Simulation summary

Within DFT-r2SCAN, BaFe2P2O8 in R-3 is found to have a formation enthalpy of -2.40 eV/atom.
La4O in Pm-3m was studied in DFT-r2SCAN, where its formation enthalpy equals -1.20 eV/atom.
SnSi4C2Ge3 in Imm2 was studied in PET-MAD-S 1.6 (machine-learned potential), where its formation enthalpy equals 0.28 eV/atom.
Within r2SCAN+D3(BJ), CoMnS2 in P-4m2 is found to have a formation enthalpy of -0.51 eV/atom.
WNi2Si3 in Pmc21 was studied in WC (remark: doubtful: it includes the strain energy of another functional's geometry), where its formation enthalpy equals -0.46 eV/atom.
Au4Pd2Ca in I4/mmm was studied in DFT-HSE06, where its formation enthalpy equals -0.45 eV/atom.
Within r2SCAN+rVV10, HfNi4P2 in P42/mnm is found to have a formation enthalpy of -0.82 eV/atom.
Within OFR2, AlNiIrY2 in Imm2 (remark: doubtful: it includes the strain energy of another functional's geometry) is found to have a formation enthalpy of -0.76 eV/atom.
Within optB88-vdW, GaPd8Ge2 in Immm (remark: doubtful: it includes the strain energy of another functional's geometry) is found to have a formation enthalpy of -0.42 eV/atom.
Ir12Fe2CrTa in Pmm2 was studied in PET-OMat-S (machine-learned potential) (remark: not the ground state), where its formation enthalpy equals -0.24 eV/atom.
Within DFT-HSE06, In2NiLu in Cmcm is found to have a formation enthalpy of -0.50 eV/atom.
AlGeP in P3m1 was studied in TM (remark: doubtful: it includes the strain energy of another functional's geometry), where its formation enthalpy equals -0.29 eV/atom.
Within DFT-r2SCAN, UHf3N4 in Pm-3m is found to have a formation enthalpy of -1.76 eV/atom.
Within AM05, Ag3SnSb in P21/m (remark: doubtful: it includes the strain energy of another functional's geometry) is found to have a formation enthalpy of 0.03 eV/atom.
Ti8C3N2 in C2/m was studied in PET-MAD-S 1.6 (machine-learned potential), where its formation enthalpy equals -1.24 eV/atom.
Within PET-OMat-S (machine-learned potential), Ni2PdPt3Fe6 in P4/mmm is found to have a formation enthalpy of -0.12 eV/atom.
TlHg2CsTe2Se2 in C2 was studied in DFT-PBEsol, where its formation enthalpy equals -0.35 eV/atom.
GaNi2Y2 in Immm was studied in DFT (LDA) (remark: doubtful: it includes the strain energy of another functional's geometry), where its formation enthalpy equals -0.59 eV/atom.
Zn2Cd3SeTe2S2 in Pm was studied in MACE-MPA-0 (machine-learned potential), where its formation enthalpy equals -0.56 eV/atom.
HgCdZn2TeSe3 in Cm was studied in SevenNet-0+D3(BJ) (machine-learned potential), where its formation enthalpy equals -0.46 eV/atom.
Within DFT-HSE06, Ba2La2SbAs in Cmcm is found to have a formation enthalpy of -1.03 eV/atom.
Y3Si4 in Cmcm was studied in PET-MAD-S 1.6 (machine-learned potential), where its formation enthalpy equals -0.76 eV/atom.
Within MACE-MPA-0 (machine-learned potential), In2TaNbO8 in C2 is found to have a formation enthalpy of -2.39 eV/atom.
Within DFT (LDA), HgZn2Se2Te in P3m1 (remark: doubtful: it includes the strain energy of another functional's geometry) is found to have a formation enthalpy of -0.39 eV/atom.